Calculated properties

With HSE06, we obtain for Se substituting for Ta in double perovskite Sr2AlTaO6 (Fm-3m) (1 in 4) (remark: doubtful: it includes the strain energy of another functional's geometry) a substitution energy of 10.66 eV.

Calculations on a Mo substitutional on W (MoW) in hafnium tungstate (P-3m1, No. 164) (1 in every 6 substituted) with HSE06 (remark: doubtful: it includes the strain energy of another functional's geometry) yield a substitution energy of 0.42 eV.

With r2SCAN, we obtain for a Ga substitutional on Al (GaAl) in Al<sub>2</sub>In (P-3m1, No. 164) (1 in every 18 substituted) a substitution energy of 0.02 eV.

With r²SCAN+D3(BJ), we obtain for a Zn substitutional on Ag (ZnAg) in Ag<sub>2</sub>CaS<sub>2</sub> (P-3m1, No. 164) (1 in every 18 substituted) a substitution energy of 0.45 eV.

With r²SCAN+rVV10, we obtain for an As substitutional on N (AsN) (site 2 of 3) in Ga<sub>3</sub>In<sub>2</sub>N<sub>5</sub> (I-4m2, No. 119) (1 in every 25 substituted) a substitution energy of 2.07 eV.

Calculations on an In substitutional on Zn (InZn) in ZnNiAs (F-43m, No. 216) (1 in every 8 substituted) with HSE06 yield a substitution energy of 0.29 eV.

Calculations on Sn substituting for Si (site 4 of 4) in Si7C2Ge5 (C2) (1 in 21) with PBEsol yield a substitution energy of 0.62 eV.

With PBEsol, we obtain for a Pd substitutional on Au (PdAu) in In<sub>8</sub>AuLa<sub>2</sub> (P4/mmm, No. 123) (1 in every 4 substituted) a substitution energy of -0.78 eV.

Calculations on a Ga substitutional on Nb (GaNb) in IrNb (P4/mmm, No. 123) (1 in every 16 substituted) with HSE06 yield a substitution energy of 0.03 eV.

Calculations on Co substituting for Ag in phi-AgIn2 (I4/mcm) (1 in 8) with PBEsol yield a substitution energy of 0.41 eV.

With MACE-MPA-0 (machine-learned potential), we obtain for an Au substitutional on Li (AuLi) in ferroelectric lithium metaniobate (R3c, No. 161) (1 in every 8 substituted) a substitution energy of 4.95 eV.

With r²SCAN+rVV10, we obtain for a substitutional Hf dopant (HfCo) in hcp cobalt metal (P6<sub>3</sub>/mmc, No. 194) (1 in every 36 substituted) (remark: doubtful: it includes the strain energy of another functional's geometry) a substitution energy of 0.41 eV.

Calculations on an Ir substitutional on Mg (IrMg) in spinel dimagnesium silicate (1 in every 8 substituted) with PBEsol yield a substitution energy of 7.40 eV.

With r2SCAN, we obtain for Zr substituting for Ti in Ti2TaMn (P4/mmm) (1 in 16) a substitution energy of 0.63 eV.

With r2SCAN, we obtain for Rh substituting for Ir (site 1 of 3) in Y2Ir4NiGa3 (C222) (1 in 12) a substitution energy of -0.25 eV.

Calculations on Hf substituting for Sc (10-fold site) in Sc3FeSi3 (C2/m) (1 in 18) with r²SCAN+SOC (remark: doubtful: it includes the strain energy of another functional's geometry) yield a substitution energy of -0.05 eV.

With r2SCAN, we obtain for Pt substituting for Pd (site 4 of 4) in Y2ZrPd9 (P4/mmm) (1 in 18) a substitution energy of -0.37 eV.

With PET-OMat-S+D3(BJ) (machine-learned potential), we obtain for a Ti substitutional on Lu (TiLu) (7-fold site) in TaLu<sub>3</sub>O<sub>7</sub> (C222<sub>1</sub>, No. 20) (1 in every 12 substituted) a substitution energy of 2.30 eV.

Calculations on a Pb substitutional on Ti (PbTi) in LiNbO3-type zinc metatitanate (1 in every 8 substituted) with SevenNet-0 (machine-learned potential) yield a substitution energy of 7.09 eV.

Calculations on a Sr substitutional on K (SrK) in TlKCl<sub>2</sub> (P4/mmm, No. 123) (1 in every 8 substituted) with PBEsol+D3(BJ) (remark: doubtful: it includes the strain energy of another functional's geometry) yield a substitution energy of -0.19 eV.

With r2SCAN, we obtain for an Ag substitutional on Mg (AgMg) in Co<sub>9</sub>Mg<sub>2</sub>Ca (C2/m, No. 12) (1 in every 6 substituted) a substitution energy of 0.69 eV.

Calculations on a Hg substitutional on Al (HgAl) (site 4 of 6) in Al<sub>6</sub>GaP<sub>6</sub>Sb (Cm, No. 8) (1 in every 18 substituted) with PBEsol+D3(BJ) (remark: doubtful: it includes the strain energy of another functional's geometry) yield a substitution energy of 0.80 eV.

With PBEsol, we obtain for a Mn substitutional on Mg (MnMg) (next to 4 Ir, 4 Li and 6 Mg) in IrMgLi<sub>2</sub> (P-43m, No. 215) (1 in every 8 substituted) a substitution energy of 0.60 eV.

With PBEsol, we obtain for a Sn substitutional on In (SnIn) (site 1 of 3) in In<sub>8</sub>RhLa<sub>2</sub> (Cmmm, No. 65) (1 in every 24 substituted) a substitution energy of -0.27 eV.